Computed values

Compound, Space group, Method, Result
Pt2Ga, Pmma, DFT (r2SCAN), interband ε2 (3 eV) 16; interband ε2 (5 eV) 8.1
CeAsSe, Pnma, DFT (r2SCAN), interband ε2 (3 eV) 12; interband ε2 (5 eV) 9.4
ordered BaPd3Ga0.5Al0.5, R-3m, DFT (r2SCAN), interband ε2 (3 eV) 8.0; interband ε2 (5 eV) 4.3
IrCu3, R-3m, DFT (r2SCAN), interband ε2 (3 eV) 12; interband ε2 (5 eV) 6.4
ScTi3Sn2N2, P3m1, DFT (r2SCAN), interband ε2 (0.5 eV) 60; interband ε2 (0.75 eV) 37; interband ε2 (1 eV) 22; interband ε2 (1.25 eV) 24; interband ε2 (1.5 eV) 21; interband ε2 (2 eV) 18
MgAu4Al, C2/m, DFT (r2SCAN), interband ε2 (0.5 eV) 69; interband ε2 (0.75 eV) 44; interband ε2 (1 eV) 38; interband ε2 (1.25 eV) 23; interband ε2 (1.5 eV) 18; interband ε2 (2 eV) 9.0
CaLa2Ru, C2/m, DFT (r2SCAN), interband ε2 (3 eV) 11; interband ε2 (5 eV) 5.2
Pd2Au3In2, C2/m, DFT (r2SCAN), interband ε2 (3 eV) 9.1; interband ε2 (5 eV) 6.3
Y6AuZn2, Immm, DFT (r2SCAN), interband ε2 (3 eV) 6.8; interband ε2 (5 eV) 5.0
Y3Ni2PdAl3, P-62m, DFT (r2SCAN), interband ε2 (3 eV) 13; interband ε2 (5 eV) 6.1
Sr3PdIn3Sn2, P-62m, DFT (r2SCAN), interband ε2 (3 eV) 11; interband ε2 (5 eV) 5.0
Pt6ZnGa, P4/mmm, DFT (r2SCAN), interband ε2 (0.5 eV) 39; interband ε2 (0.75 eV) 31; interband ε2 (1 eV) 31; interband ε2 (1.25 eV) 27; interband ε2 (1.5 eV) 24; interband ε2 (2 eV) 32
WMnIr2, I4/mmm, DFT (r2SCAN), interband ε2 (3 eV) 29; interband ε2 (5 eV) 13
Sn2PO4, C2, r²SCAN+rVV10, interband ε2 (0.5 eV) 0.00; interband ε2 (0.75 eV) 0.00; interband ε2 (1 eV) 0.00; interband ε2 (1.25 eV) 0.00; interband ε2 (1.5 eV) 0.00; interband ε2 (2 eV) 0.36
Zr4Os2N, Fd-3m, DFT (r2SCAN), interband ε2 (3 eV) 17; interband ε2 (5 eV) 11
Pd2Pt3B2, C2/m, DFT (r2SCAN), interband ε2 (0.5 eV) 48; interband ε2 (0.75 eV) 49; interband ε2 (1 eV) 39; interband ε2 (1.25 eV) 25; interband ε2 (1.5 eV) 22; interband ε2 (2 eV) 15